A neutral C vacancy (Vac_C) (next to 1 Mo, 2 Ta and 3 V) in V₂TaMoC₄ (C2/m, no. 12) (simulation box of 32 atoms) was studied in DFT (PBEsol), where its density of states within about 0.4 eV of the Fermi level equals 0.496 states/eV per atom. Within r2SCAN meta-GGA, Ga substituting for Si in NbSiC2 (P63mc) (25% Ga) is found to have a density of states within about 0.4 eV of the Fermi level of 0.314 states/eV per atom. Within PBE+D3(BJ), Sb substituting for Mo in NbMoS2Se2 (P-6m2) (1 in 4) (remark: doubtful) is found to have a density of states within about 0.4 eV of the Fermi level of 0.560 states/eV per atom. Within r2SCAN meta-GGA, Th4Al7Zn (P2/m) (far pair) is found to have a density of states within about 0.4 eV of the Fermi level of 0.773 states/eV per atom and an interaction energy of the pair (negative for attraction) of -0.001 eV. Substitutional Se on the Sb site (SeSb) (site 2 of 5) in InGa₆As₂Sb₅ (R3m, no. 160) (dopant: Se, 20%) was studied in r2SCAN meta-GGA, where its density of states within about 0.4 eV of the Fermi level equals 0.122 states/eV per atom. A neutral Ga vacancy (VGa) in Au₄Al₅Ga₃ (P-43m, no. 215) (simulation box of 24 atoms) was studied in DFT (PBE), where its density of states within about 0.4 eV of the Fermi level equals 0.353 states/eV per atom. Ni₂B (dinickel boride) (I4/mcm, no. 140) was studied in vdW-DF2, where its density of states within about 0.4 eV of the Fermi level equals 0.601 states/eV per atom. Within DFT (PBEsol), a neutral N vacancy (VN) (next to 2 Nb and 4 Ti) in Nb₂Ti₂CN₃ (Cmmm, no. 65) (simulation box of 32 atoms) is found to have a density of states within about 0.4 eV of the Fermi level of 0.372 states/eV per atom. Within DFT (PBEsol), a neutral Zr antisite on the Ti site (ZrTi) in ZrTi₃N₄ (Pm-3m, no. 221) (simulation box of 32 atoms) is found to have a density of states within about 0.4 eV of the Fermi level of 0.386 states/eV per atom. Within PBE+D3, a neutral native Si interstitial (Siᵢ) in Si₄C₃Ge (P-43m, no. 215) (simulation box of 64 atoms) is found to have a density of states within about 0.4 eV of the Fermi level of 0.074 states/eV per atom. C16 Zr2Ni (I4/mcm) was studied in DFT (PBEsol), where its density of states within about 0.4 eV of the Fermi level equals 1.185 states/eV per atom. CaCdSn (P31m) was studied in DFT-LDA, where its density of states within about 0.4 eV of the Fermi level equals 0.160 states/eV per atom.